First-principles data

According to transition-state theory on r²SCAN+rVV10, H2O adsorbed on a full inhibitor layer of chlorotrimethylsilane (bound by SiMe3Cl + H* → SiC3H9* + HCl; 2.5 per nm²) on a-HfO2 with an OH site density of 6.7 sites/nm² (1.19 nm² surface unit cell, gas-phase pressure of 10 Pa) (remark: this method missed its lab check on layers' densities and losses; one patch of a glass that a learned potential made) has a log10 of the equilibrium fractional coverage by the intact molecule, ignoring reactions (250 °C) of -3.0.
According to rev-vdW-DF2 with HSE06 band edges, a Se substitutional on As (Se_As) in zinc-blende aluminum arsenide (chemical potentials referenced to the elemental phases) (remark: not checked against measurements) has a formation energy with Fermi level in mid gap of -0.34 eV and a most stable charge with Fermi level in mid gap of 1 e.
At the r2SCAN level, the asymmetric Σ3 [1-10] tilt grain boundary with (22-1)/(001) boundary planes in fcc Ir (remark: this method missed its lab check) shows a grain boundary energy of 1.398 J/m² and an excess volume per area of 0.26 Å.
At the r2SCAN level, substitutional Tl solute on the B site at a coherent (111) twin boundary in boron nitride (BN) (F-43m) (rotation twin, q = 0) (remark: not checked against measurements) shows a segregation energy (on the site nearest the fault plane, negative if bound) of -0.271 eV, a segregation energy (on the lowest site near the fault, negative if bound) of -0.280 eV and a change in the fault energy per 1% of sites (estimated for a dilute random solution) of -6.9 mJ/m².